Q: What does r2SCAN+rVV10 give for a wurtzite Ga₀.₆₇Sc₀.₃₃N(0001) film sandwiched between Ti-terminated TiN(111) electrodes under short-circuit conditions (8 cation planes thick, ordered alloy with zigzag chains of the rarer cation, rock-salt TiN strained to fit the film, single domain, at the interface that the polarization points away from) (remark: not checked against measurements; an interface reacted)?
A: The interface distance d from the film's terminal cations to the electrode's first atomic layer is 2.47 angstrom, the electrode rumpling (first atomic layer) is 0.08 angstrom, the area-normalized Bader charge of the adjacent half-electrode is 11.09 e/nm², the average atoms-in-molecules (AIM) charge q(N) of the film's outermost nitrogen is -1.70 e and the maximum height of the film's N atoms above its outermost cation plane is 1.28 angstrom.